First-principles data

| Formula | Space group | System | Theory | Remark | Result |
|---|---|---|---|---|---|
| LaTaGe | - | thin film exposing the (100) face, about 8 Å thick (on the ordered crystal's own axes), with Sc for the outermost La | HSE06 hybrid DFT | - | vacuum work function 4.2 eV |
| B2 ScRu | - | Zr_Sc defect, 1 in 16 | GGA-PBEsol | - | substitution energy E_sub -0.6 eV |
| ordered In₀.₃₇₅Ga₀.₅Al₀.₁₂₅Sb | Cm | neutral Al_Ga defect (site 3 of 4), 48-atom cell, from the pure elements | GGA-PBEsol | - | formation energy 0.0 eV |
| NbVAl₆ | P4/mmm | W_V defect, 1 in 4 | AM05 | - | electronic density of states near the Fermi level (within about 0.4 eV) 0.261 states/eV per atom |
| Nb5W | Cmmm | neutral Nb vacancy (next to 12 Nb and 2 W), 24-atom cell | GGA-PBEsol | - | electronic density of states near the Fermi level (within about 0.4 eV) 1.171 states/eV per atom |
| LiYI₄ | P2/m | - | DFT-LDA | - | E_form -1.7 eV/atom |
| TiWMn₄ | F4̄3m | neutral Hᵢ defect, 24-atom cell, from the pure elements | r2SCAN+SOC | doubtful: it includes the strain energy of another functional's geometry | formation energy 0.3 eV |
| ordered CdS₀.₇₅Se₀.₂₅ | P4̄m2 | neutral V_Cd defect (next to 2 S and 2 Se), 32-atom cell, from the pure elements | GGA-PBEsol | - | formation energy 3.6 eV |
| ordered Mg₀.₅Hg₀.₅I | P6₃/mmc | neutral V_I defect, 32-atom cell | r2SCAN meta-GGA | - | net magnetic moment of the simulation cell (spin only) 1 μ_B; largest on-site spin moment 0.077 μ_B |
| Zr₂S₃(0 1 0) | C2/m | 5.4 Å film | HSE06 hybrid DFT | - | electronic density of states near the Fermi level (within about 0.2 eV) 0.237 states/eV per atom |
| Pt5S3Se6Te | P3m1 | neutral Li interstitial, 45-atom cell | DFT-LDA | - | electronic density of states near the Fermi level (within about 0.4 eV) 0.306 states/eV per atom |
| MgY₂Ga₂(1 0 0) | P4/mbm | 11.0 Å film | PET-OMAD-S (machine-learned potential) | - | surface energy σ 1.3 J/m² |
| Ag9In4 | P-43m | neutral Ag interstitial, 52-atom cell, Ag-rich | SOGGA | doubtful | formation energy 1.5 eV |
| LaGaTeS | Pm | - | r2SCAN meta-GGA | - | Debye temperature from elastic constants 244.9 K |
| Cd2HgZnTe4 | Pmm2 | neutral Cd-on-Zn antisite, 32-atom cell, from the pure elements | GGA-PBEsol | - | formation energy 0.0 eV |
| In7As2Sb5 | P1 | Sn substituting for In (site 1 of 7), 1 in 14 | SCAN+rVV10 | doubtful: it includes the strain energy of another functional's geometry | substitution energy E_sub 0.7 eV |
| RbPt₂Se₃ | R3̄m | Br_Se defect, 1 in 12 | r2SCAN meta-GGA | - | substitution energy E_sub 0.8 eV |
| NbS | P-3m1 | Zr substituting for Nb, 1 in 18 | HSE06 hybrid DFT | - | substitution energy E_sub -1.3 eV |
| LiO₃(0 1 0) | Imm2 | 7.5 Å film | HSE06 hybrid DFT | - | electronic density of states near the Fermi level (within about 0.2 eV) 0.139 states/eV per atom |
| Hf₂TiNi₄Si₄ | Immm | - | AM05 | - | electronic density of states near the Fermi level (within about 0.4 eV) 0.433 states/eV per atom |
| Ba₂PdCuP₂ | P6̄m2 | - | SevenNet-0 (machine-learned potential) | - | softest optical mode frequency at q = 0 (negative if unstable) 51.23 cm-1 |
| Y₄PtSe₂S | P2/m | - | r2SCAN+SOC | - | electronic density of states near the Fermi level (within about 0.4 eV) 0.522 states/eV per atom |
| HoOF(101̄1) | R3̄m | 6.4 Å film | HSE06 hybrid DFT | - | largest on-site spin moment 3.939 μ_B |
| ordered Sn₀.₁₈₇₅Ge₀.₀₆₂₅Si₀.₇₅ | Cm | neutral V_Sn defect (next to 3 Si and 1 Sn), 32-atom cell, from the pure elements | MS-B86bl | doubtful: it includes the strain energy of another functional's geometry | formation energy 0.4 eV |
| MgInAlO₄ | Cm | Cd_Al defect (4-fold site), 1 in 4 | r2SCAN meta-GGA | - | net magnetic moment of the simulation cell (spin only) 0.988 μ_B; largest on-site spin moment 0.154 μ_B |
| Sc₃GeTe₂(0 0 1) | Fddd | 18.0 Å film | PET-OMAD-S (machine-learned potential) | - | surface energy σ 1.4 J/m² |
| NbCo₄Ni | F4̄3m | neutral V_Nb defect, 24-atom cell | DFT-LDA | - | electronic density of states near the Fermi level (within about 0.4 eV) 1.537 states/eV per atom; spin polarization ratio near the Fermi energy -57.34 %; net magnetic moment of the simulation cell (spin only) 21.7 μ_B; largest on-site spin moment 1.359 μ_B |
| MoPt₂Si₂Ge | - | thin film exposing the (010) face, about 9 Å thick (on the ordered crystal's own axes), with Sn for the outermost Si | HSE06 hybrid DFT | - | electronic density of states near the Fermi level (within about 0.2 eV) 0.662 states/eV per atom |
| Sr₃Mg₄Y | P4/mmm | neutral Sr_Y defect, 32-atom cell | GGA-PBEsol | - | electronic density of states near the Fermi level (within about 0.4 eV) 0.906 states/eV per atom |
| Au₄In₂Sb(112̄0) | R3̄m | 9.0 Å film | GGA-PBEsol | - | surface energy σ 0.6 J/m² |
| Mo₂Rh₃Co₃ | P6̄m2 | Au_Co defect, 1 in 9 | HSE03 | - | electronic density of states near the Fermi level (within about 0.4 eV) 0.505 states/eV per atom; spin polarization ratio near the Fermi energy 1.35 %; net magnetic moment of the simulation cell (spin only) 14.69 μ_B; largest on-site spin moment 2.149 μ_B |
| SnBiSe₃(0 1 0) | P2₁/m | 6.0 Å film | r2SCAN meta-GGA | - | surface energy σ 0.4 J/m² |